Calculated properties

rev-vdW-DF2 run on O3/c(2×2)-Cl/Cu(100), θ(Cl) = 0.5 ML in fourfold hollow sites, coverage 0.99 per nm², intact (remark: at best metastable, as a reacted form is lower in r2SCAN+rVV10; a bond of the surface opens) finished: minimum O-Cu distance between adsorbate O and surface Cu = 1.97 angstrom